Calculated properties

| Formula | Space group | Case | Method | Remark | Result |
|---|---|---|---|---|---|
| Zr3Si3N8 | Pm | - | DFT (PBEsol) | - | formation energy from the elements -1.2 eV/atom |
| VNiSi | F-43m, cubic | - | DFT (PBE) | doubtful | electronic density of states near the Fermi level (within about 0.4 eV) 0.985 states/eV per atom; near-E_F spin polarization 69.91 % |
| Mo2Pt3Au3 | P4mm, tetragonal | - | EAM (force field) | - | mean atomic volume 16 Å^3/atom |
| TiVO4 | Cmmm, orthorhombic | (100) surface plane, 6.5 Å film | PW91 | - | maximum local spin moment 0.971 μ_B |
| Zr4MnAl7 | Amm2, orthorhombic | - | DFT (PBEsol) | - | electronic density of states near the Fermi level (within about 0.4 eV) 0.713 states/eV per atom; near-E_F spin polarization -0.28 %; maximum local spin moment 2.437 μ_B; ΔE_mix vs. P63/mmc ZrMn2 and P63/mmc ZrAl2 16.86 meV per atom |
| rock-salt ScN | Fm-3m | (001) surface, 15.8 Å film | r²SCAN+D3(BJ)-ATM | - | E_vac − E_CBM 3.4 eV |
| In3Sb3SeTe2S6 | Cm, monoclinic | - | DFT (PBE) | doubtful: it includes the strain energy of another functional's geometry | ΔE_mix vs. Cm In3Sb3SeTe8 and Cm In3Sb3SeS8 17.24 meV per atom |
| K2TaNbO6 | Amm2, orthorhombic | neutral vacancy on the O sublattice (site 3 of 5), 30-atom cell, from the pure elements | rVV10 | doubtful: it includes the strain energy of another functional's geometry | ΔE_f 6.0 eV |
| WMoS3Se | Cm, monoclinic | 2D slab, 2 layers | PBE+D3(BJ) | doubtful | valence band maximum below the vacuum level 5.6 eV |
| SnGeSSe | P21/m, monoclinic | - | rev-vdW-DF2 | - | electron effective mass 0.22 mₑ |
| InGaSe2 | P-3m1, trigonal | 2D slab, 1 layer | PBEsol+D3(BJ) | doubtful | valence band maximum below the vacuum level 6.1 eV |
| HfTiO4 | P21, monoclinic | neutral vacancy on the Ti sublattice, 24-atom cell, from the pure elements | r2SCAN meta-GGA | doubtful: it includes the strain energy of another functional's geometry | ΔE_f 15.6 eV |
| AlGaN2 | P3m1, trigonal | - | HSE06 hybrid DFT | - | computed largest E_g near the Fermi energy 4.228 eV; computed E_gap (HOMO-LUMO) 4.228 eV |
| Ga3SbS4 | I4/mmm, tetragonal | (100) surface plane, 11.0 Å film | DFT-LDA | doubtful: it includes the strain energy of another functional's geometry | surface energy per unit area 0.4 J/m2 |
| CaGa2P2 | P63/mmc, hexagonal | - | MS2 | - | computed largest E_g near the Fermi energy 0.531 eV; computed E_gap (HOMO-LUMO) 0.531 eV |
| Ta3CN2 | Amm2, orthorhombic | - | PET-OMAD-S (machine-learned potential) | - | mean atomic volume 11 Å^3/atom |
| Sn2GeSe6 | C2/m | sheet, 1 layer | PET-OMAD-S+D3(BJ) (machine-learned potential) | - | cleavage energy 0.6 J/m2 |
| WMoSSe3 | P3m1, trigonal | vanadium incorporated on the Mo sublattice, 1 in 4 | PBE+D3(BJ) | - | unit-cell parameter a 3.249 angstrom; c 12.49 angstrom; mean dopant–neighbour distance over the 6 closest atoms 2.472 angstrom; relative change in volume per atom -0.710 % |
| Ge3Si3N8 | R3, rhombohedral | neutral vacancy on the Ge sublattice, 28-atom cell | DFT (PBEsol) | - | net spin magnetization integrated over the cell 4.001 μ_B |
| W5Mo2 | C2/m, monoclinic | - | MS2 | - | electronic density of states near the Fermi level (within about 0.2 eV) 0.487 states/eV per atom |
| AlGa3PBi2Sb | Cm | - | PET-MAD-S 1.6 (machine-learned potential) | - | mean atomic volume 28 Å^3/atom |
| YLu3Ni4Sb4 | P-43m, cubic | - | PET-OMat-S (machine-learned potential) | - | formation energy from the elements -0.9 eV/atom |
| Pb2Sn4S3Se3 | Pm, monoclinic | neutral S-on-Sn antisite (site 4 of 4), 24-atom cell | DFT (PBE) | - | average outward breathing displacement of the defect's nearest neighbours 0.068 angstrom; maximum change in position of a host atom 0.267 angstrom |
| Al | - | (311) film, about 11 Å thick, with Ti for the outermost Al | DFT (PBEsol) | - | electron work function 3.7 eV |